compound, space group, system, method, remark, result
CdInAlO4, "R3m, no. 160", "Pb_In, +1.5% biaxial strain in the (0001) plane (indexed on the ordered cell), 1 in 4", r²SCAN, doubtful, cell spin magnetic moment 0.125 μB; maximum local spin moment 0.033 μB
Sn3SiO8, "Cmmm, no. 65", "N_O (next to 1 Si and 2 Sn), substituted fraction x = 1/16", revPBE+D3(BJ), -, cell spin magnetic moment 1 μB; maximum local spin moment 0.309 μB
BC2N, "P2221, no. 17", "V_N^{×}, 64-atom supercell at -0.8% (010) epitaxial strain", GGA-PBE, -, cell spin magnetic moment 0.999 μB; maximum local spin moment 0.246 μB
PbSb2O6-type SrSb2O6, P-31m, "neutral Sb vacancy, 27-atom cell", GGA-PBEsol, -, cell spin magnetic moment 5 μB; maximum local spin moment 0.576 μB
YSc3O6, "R3, no. 146", "V_Sc^{×} (site 1 of 3), supercell of 40 atoms", GGA-PBEsol, -, cell spin magnetic moment 3 μB; maximum local spin moment 0.469 μB
Sc3InN4, R-3m, "neutral In vacancy, 32-atom cell", GGA-PBE, doubtful, cell spin magnetic moment 0.329 μB; maximum local spin moment 0.036 μB
rhombohedral Ca3SiO5, R3m, "N substituting for O (site 6 of 9), 1 in 15", r²SCAN, -, cell spin magnetic moment 1 μB; maximum local spin moment 0.515 μB
Al5P3As2, "Cm, no. 8", "V_P^{×} (site 3 of 3), supercell of 30 atoms", PBE0, doubtful, cell spin magnetic moment 1 μB
ε-indium monoselenide, -, "In_Se^{×} (site 1 of 2), 32-atom supercell at -2% (0001) epitaxial strain", PBE+D3(BJ), "doubtful: the moment doesn't fit the electron count, so bands are partly filled on this k-mesh", cell spin magnetic moment 0.556 μB; maximum local spin moment 0.042 μB
Mo4S2Se5Te, "P3m1, no. 156", "Cl_Se (site 4 of 5), x_Cl = 20%", PBE+D3(BJ), doubtful, cell spin magnetic moment 0.358 μB; maximum local spin moment 0.264 μB
1T-SnSe2, P-3m1, "Ga substituting for Sn, 1 in 9", PBEsol0, doubtful, cell spin magnetic moment 1 μB
InAlAsSb, "P3m1, no. 156", "Pb_In, substituted fraction x = 1/9", GGA-PBE, doubtful, cell spin magnetic moment 0.242 μB; maximum local spin moment 0.039 μB
MnAlO3, "P-1, no. 2", "F_O (site 2 of 3), substituted fraction x = 1/18", r²SCAN, -, cell spin magnetic moment 1 μB; maximum local spin moment 3.951 μB
CaCl2-type titanium dioxide, -, "N_O, 1-in-32 doping, with -1.5% equibiaxial strain parallel to (100)", LDA, -, cell spin magnetic moment 1 μB; maximum local spin moment 0.765 μB
beta-dipotassium carbonate, -, "B_C, x_B = 12.5%", LDA, -, cell spin magnetic moment 0.996 μB; maximum local spin moment 0.335 μB
TiSnS2Se2, "P3m1, no. 156", "Cu_i^{×}, supercell of 24 atoms", vdW-DF, "doubtful: the moment doesn't fit the electron count, so bands are partly filled on this k-mesh", cell spin magnetic moment 0.651 μB; maximum local spin moment 0.200 μB
TaNbO5, Cm, "neutral H interstitial, 28-atom cell", GGA-PBE, doubtful, cell spin magnetic moment 0.406 μB; maximum local spin moment 0.108 μB
gamma-stannous fluoride, -, "In_Sn, x_In = 12.5%", mBJ, -, cell spin magnetic moment 1 μB; maximum local spin moment 0.575 μB
Li5NCl2, R-3m, "C substituting for N, 1 in 4", AM05, -, cell spin magnetic moment 0.997 μB; maximum local spin moment 0.329 μB
Cd2AsPSe6, -, "neutral Cd vacancy (site 2 of 2) in a sheet, 30-atom cell", WC, doubtful, cell spin magnetic moment 0.002 μB
Al3As2P, P3m1, "Fe substituting for Al (next to 3 As and 1 P), 1 in 12", SCAN, -, cell spin magnetic moment 5 μB; maximum local spin moment 3.519 μB
GaAl3As2SbP, "Pm, no. 6", "As_i^{×}, supercell of 32 atoms", GGA-PBE, doubtful, cell spin magnetic moment 0.332 μB; maximum local spin moment 0.063 μB
Li2CuO2, C2/m, "Fe substituting for Cu, 1 in 5", GGA-PBEsol, -, cell spin magnetic moment 2.66 μB; maximum local spin moment 2.440 μB
BeZn3O4, "Cm, no. 8", "Cu_Zn (site 2 of 3), x_Cu = 16.7%", PBE+U, -, cell spin magnetic moment 1 μB; maximum local spin moment 0.753 μB